DFT results

Co4AsP3 (Pm) | r²SCAN | elastic modulus c46: -2.8 GPa
SrIr4Bi12 (Im-3) | r2SCAN+rVV10 | elastic modulus c11: 170 GPa | elastic modulus c12: 45.5 GPa | elastic modulus c44: 29.6 GPa
triclinic C16H15 (P-1) | r2SCAN+rVV10 | elastic modulus c45: 2.8 GPa | elastic modulus c46: 1.4 GPa | elastic modulus c56: -0.1 GPa
La2Mg6In3 (P-62m) | r²SCAN | elastic modulus c11: 59.6 GPa | elastic modulus c12: 38.8 GPa | elastic modulus c13: 28.2 GPa | elastic modulus c33: 83.0 GPa | elastic modulus c44: 24.9 GPa
monoclinic CuIn5S8 (C2) | r²SCAN | elastic modulus c46: 0.1 GPa
Mn3Co2RuAs3 (Amm2) | r²SCAN | elastic modulus c44: 72.5 GPa | elastic modulus c55: 53.1 GPa | elastic modulus c66: 54.0 GPa
tetragonal MnIn5 (I4/mcm) | r²SCAN | elastic modulus c11: 61.8 GPa | elastic modulus c12: 32.6 GPa | elastic modulus c13: 37.9 GPa | elastic modulus c33: 84.8 GPa | elastic modulus c44: 15.3 GPa | elastic modulus c66: 15.9 GPa
orthorhombic HfCu5Al7 (Imm2) | r²SCAN | elastic modulus c11: 239 GPa | elastic modulus c12: 81.3 GPa | elastic modulus c13: 65.1 GPa | elastic modulus c22: 241 GPa | elastic modulus c23: 74.8 GPa | elastic modulus c33: 270 GPa
HfMo2O8 (P-31c) | r2SCAN+rVV10 | elastic modulus c11: 97.0 GPa | elastic modulus c12: 40.4 GPa | elastic modulus c13: 21.0 GPa | elastic modulus c33: 28.5 GPa | elastic modulus c44: 15.8 GPa | elastic modulus c15: -2.8 GPa
triclinic C15H14N2O (P-1) | r2SCAN+rVV10 | elastic modulus c45: -1.1 GPa | elastic modulus c46: -1.2 GPa | elastic modulus c56: 2.3 GPa
monoclinic RbCrCl3 (C2/c) | r2SCAN+U+rVV10 | elastic modulus c46: -0.6 GPa
NiRh3Ge4 (Pm) | r²SCAN | elastic modulus c44: 84.0 GPa | elastic modulus c55: 100 GPa | elastic modulus c66: 99.8 GPa | elastic modulus c15: 0.2 GPa | elastic modulus c25: -3.9 GPa | elastic modulus c35: -1.6 GPa
orthorhombic La3Gd5O12 (I212121) | r²SCAN | elastic modulus c11: 189 GPa | elastic modulus c12: 105 GPa | elastic modulus c13: 106 GPa | elastic modulus c22: 187 GPa | elastic modulus c23: 106 GPa | elastic modulus c33: 190 GPa
hexagonal Mn4GaAlC2 (P-6m2) | r²SCAN | elastic modulus c11: 313 GPa | elastic modulus c12: 77.9 GPa | elastic modulus c13: 99.2 GPa | elastic modulus c33: 317 GPa | elastic modulus c44: 94.0 GPa
tetragonal Sr2AgAl7 (P-4m2) | r²SCAN | elastic modulus c11: 97.4 GPa | elastic modulus c12: 37.6 GPa | elastic modulus c13: 38.4 GPa | elastic modulus c33: 121 GPa | elastic modulus c44: 40.5 GPa | elastic modulus c66: 36.1 GPa
tetragonal Ta6NbRu (I4/mmm) | r²SCAN | elastic modulus c11: 311 GPa | elastic modulus c12: 178 GPa | elastic modulus c13: 164 GPa | elastic modulus c33: 313 GPa | elastic modulus c44: 68.0 GPa | elastic modulus c66: 86.3 GPa
monoclinic La4Ni2Sn5 (C2/m) | r²SCAN | elastic modulus c44: 51.8 GPa | elastic modulus c55: 44.0 GPa | elastic modulus c66: 30.1 GPa | elastic modulus c15: 1.8 GPa | elastic modulus c25: 1.1 GPa | elastic modulus c35: -0.8 GPa
monoclinic PtAg4Au3 (C2/m) | r²SCAN | elastic modulus c44: 35.5 GPa | elastic modulus c55: 31.5 GPa | elastic modulus c66: 29.4 GPa | elastic modulus c15: 12.0 GPa | elastic modulus c25: -6.8 GPa | elastic modulus c35: -8.7 GPa
C12H12ClNO3 (P-1) | r2SCAN+rVV10 | elastic modulus c44: 7.9 GPa | elastic modulus c55: 6.7 GPa | elastic modulus c66: 3.3 GPa | elastic modulus c14: -2.1 GPa | elastic modulus c15: -0.7 GPa | elastic modulus c16: 2.5 GPa
Ti4CBi2 (I4/mmm) | r²SCAN | elastic modulus c11: 155 GPa | elastic modulus c12: 71.0 GPa | elastic modulus c13: 28.6 GPa | elastic modulus c33: 192 GPa | elastic modulus c44: 25.0 GPa | elastic modulus c66: 45.5 GPa
Li2Co(SO4)2 (P21/c) | r2SCAN+U | elastic modulus c46: 1.3 GPa
C12H13N3S (P-1) | r2SCAN+rVV10 | elastic modulus c45: -0.5 GPa | elastic modulus c46: 0.2 GPa | elastic modulus c56: -0.1 GPa
monoclinic C8H6O5Pb (P21/c) | r2SCAN+rVV10 | elastic modulus c44: 10.1 GPa | elastic modulus c55: 33.6 GPa | elastic modulus c66: 7.8 GPa | elastic modulus c15: 32.3 GPa | elastic modulus c25: 2.8 GPa | elastic modulus c35: 23.7 GPa
tetragonal Rh5Zn4Ga (P4/mmm) | r²SCAN | elastic modulus c11: 287 GPa | elastic modulus c12: 158 GPa | elastic modulus c13: 157 GPa | elastic modulus c33: 283 GPa | elastic modulus c44: 112 GPa | elastic modulus c66: 112 GPa